{"compound": "ordered W0.75Mo0.25Se2", "space_group": "No. 44", "system": "-3% uniaxial strain along [001]", "method": "rVV10", "maximum first-shell W–neighbour separation r_max [Å]": 2.575, "average transverse strain [%]": 0.639}